DFT results

| crystal | system | theory | remark | isotropic hyperfine interaction with the ²⁹Si nucleus [MHz] | anisotropic part b of the silicon-29 hyperfine interaction (where A∥ = a + 2b) [MHz] |
|---|---|---|---|---|---|
| Si | substitutional S, charge +1, spin 1/2, about C3v symmetry, nucleus: Si with 4 Si at 2.36 Å, 5.87 Å from the atom with the most spin, mean of 9 alike | DD-PBE0 on HSE06 geometries | the isotropic part lacks core polarization | -12.9 | -0.42 |
| 4H-SiC | Si interstitial, 4H polytype, charge -1, spin 1/2, about C1 symmetry, nucleus: Si with 4 C at 1.83 to 1.90 Å, 2.76 Å from the atom with the most spin | r²SCAN on HSE06 geometries | this charge is never the stable one; the isotropic part lacks core polarization | -21.9 | -1.63 |